1. MoWSi3C5 in #160, Ge substitutional on C (Ge_C) (next to 1 Mo and 3 Si), 1 in 20: r2SCAN+SOC energy of substitution 2.9 eV